A sheet of HfTaSe (space group P4/nmm) (1 layer) was studied in rVV10, where its formation enthalpy equals -0.62 eV/atom.

Within SCAN, TaSi3Ge4 (space group P-43m) (remark: doubtful: it includes the strain energy of another functional's geometry) is found to have a formation enthalpy of 0.44 eV/atom.